formula  symmetry  case  method  formation energy [eV/atom]
NiPd  P-6m2  -  r2SCAN  0.1
BaAl<sub>2</sub>TeO<sub>6</sub>  P4mm  -  r2SCAN  -2.5
MnCo<sub>4</sub>InAl<sub>2</sub>  I4/mmm  -  r2SCAN  -0.2
BiSb<sub>2</sub>Se<sub>5</sub>  P2<sub>1</sub>/m  -  r2SCAN+rVV10  -0.3
Cr2SnTe5  P21/m  -  r2SCAN+rVV10  -0.3
Cu2VO5  P-3m1  -  r2SCAN  -1.2
Nb3N  P21/m  -  r2SCAN  -0.7
NiP (nickel monophosphide)  I4/mmm  non-spin-polarized  r2SCAN+rVV10  -0.4